First-principles data

unsupported 2-cation-layer Hf0.5Zr0.5O2 (111) slab cleaved from the centrosymmetric orthorhombic Pbcn phase, indexed with a = 4.9 Å, b = 5.7 Å, c = 5.2 Å, alternating Hf/Zr layers, no adsorbates | r2SCAN+rVV10 (remark: not checked against measurements) | energy of the crystal that it was cut from relative to the bulk monoclinic (P21/c) phase: 131.9 meV per cation
Al (#225), unsupported (111) film with a thickness of 0.69 nm, made, 3 atomic layers thick, top surface covered by an ordered oxygen overlayer at 7.3 atoms nm⁻² | RPBE on rescaled r2SCAN geometries (remark: this method missed its lab check on elements' work functions) | work function (mean of the top and bottom faces): 4.02 eV
gas-phase dissociative electron attachment e⁻ + Zn(SiMe3)2 → Zn(SiMe3) + SiMe3⁻ | PBE0-D3(BJ)//ωB97X-D3(BJ) (remark: not checked against measurements) | thermochemical threshold energy at 0 K: 1.86 eV
interfacial Al in the Mo(110)/N-TiN(111) coincidence interface (N-terminated TiN), 0.98 nm² of interface per solute atom, surface cell ratio 14:13, relative rotation 0.8°, residual TiN strain 0.2% / -2.7% | r²SCAN (remark: this method missed its lab check; an idealized interface, with no sites tried inside the TiN; the fracture surfaces are metastable) | Rice-Wang change in the work of separation per solute atom (negative if embrittling) (solute on the TiN fracture surface): -1.57 eV | change in the work of separation per area (solute on the TiN fracture surface): -0.26 J/m²
fragmentation of adsorbed Ni(CO)3 into Ni(CO)2 and CO adspecies on Si-terminated NiSi2(111) | RPBE//rev-vdW-DF2 (remark: this method puts whole depositions too far uphill) | reaction energy (each species adsorbed separately): 0.21 eV
amorphous WO3 with 4.1 OH per nm² (a model of tungsten's native oxide), reaction [C2H3O2]* + Ru(EtCp)2 → EtCp* + [C2H3O2]Ru(EtCp) (Ru(EtCp)2 = bis(ethylcyclopentadienyl)ruthenium) at a full inhibitor layer of acetic acid (bound by AcOH + OH* → C2H3O2* + H2O; 3.4 per nm²), 1.46 nm² cell, gas at 10 Pa | transition-state theory on rev-vdW-DF2//r2SCAN+rVV10 (remark: not checked against measurements; from a constrained structure, not a true saddle; one patch of a glass that a learned potential made; with estimated vibrations) | log10 of the rate constant of the reaction from the adsorbed state in s⁻¹ (250 °C): -15.5
amorphous indium gallium zinc oxide with an atomic ratio of In:Ga:Zn = 3:1:2, In atom (neighbours O at 2.15, 2.17, 2.17, 2.21, 2.24 and 2.31 Å; nearest metal Zn at 3.14 Å; 4.86 Å from the defect) at an O vacancy (charge +1; the missing O was bonded to 2 In and 1 Ga; nearest metals Ga at 1.7 Å, In at 2.2 Å, In at 2.4 Å, Ga at 3.2 Å and Zn at 3.4 Å) | r²SCAN (remark: a learned potential made the glass; it may ionize in a larger cell; this form is never the stable one in HSE06) | net s spin on the atom (in its PAW sphere): 0.002 electrons | net p spin on the atom (in its PAW sphere): 0.001 electrons | net d spin on the atom (in its PAW sphere): 0.001 electrons
normal Al-O bond near the interface of a-Al2O3 on a-InGaZnO4, 0.3 Å into the amorphous InGaZnO4 from interface 1, total charge 0, reaction: among the atoms of Al-O + H2, a step that breaks In-O, Zn-O, Zn-O and H-H and forms Zn-O, Zn-H, Zn-O and O-H | r²SCAN (remark: one path at one site in one model; a more direct path may be much lower; only H's modes are counted; not checked against measurements) | zero-point correction to the forward barrier (with hydrogen): -0.032 eV | zero-point correction to the forward barrier (with deuterium): -0.023 eV | zero-point correction to the reverse barrier (with hydrogen): -0.113 eV | zero-point correction to the reverse barrier (with deuterium): -0.080 eV | zero-point correction to the reaction energy (with hydrogen): 0.081 eV | zero-point correction to the reaction energy (with deuterium): 0.057 eV
normal Zn-O bond near the interface of a-HfO2 on a-InGaZnO4, 0.4 Å into the amorphous HfO2 from interface 1, total charge 0, reaction: Zn-O + H2 → Zn-H + H-O | HSE06 (remark: one path at one site in one model; the products have a lower arrangement; not checked against measurements) | energy of the final state relative to the neutral site alone and H2 in the gas: 1.83 eV
S-doped InAs (F-43m, 6.6×10²⁰ cm⁻³, 3.7% of As sites substituted), periodically repeated neutral impurity, at the pure host's r2SCAN+rVV10 lattice constants, SOC not included | r²SCAN (remark: the same calculation in HSE06 missed its lab check; the sampled k-points may miss some valleys) | rise of the absorption edge (undoped host with as many electrons in jellium): 1.438 eV | optical effective mass (undoped host with as many electrons in jellium): 0.238 m_e | unscreened plasma energy (undoped host with as many electrons in jellium): 1.95 eV
acetylacetone (enol) adsorbed on bare Si0.5Ge0.5(100), with buckled dimers (p(2×2)), adsorbed as the whole molecule, 0.82 per square nanometre | r2SCAN+rVV10 (remark: one random arrangement of the alloy) | shortest bond from adsorbate C to surface Ge: 2.04 Å | shortest bond from adsorbate O to surface Si: 1.70 Å
Si(100)-2×1:H, with a single H on every dimer atom, inhibitor layer of 3-hexyne (bound by hexyne + H* → C6H11*), in-plane cell area 1.18 nm² | r2SCAN+rVV10 (remark: this method missed its lab check on layers' densities and losses; this layer may not form) | saturation coverage (until sites run out or further molecules gain over 0.5 eV less than the first): 3.4 molecules per nm²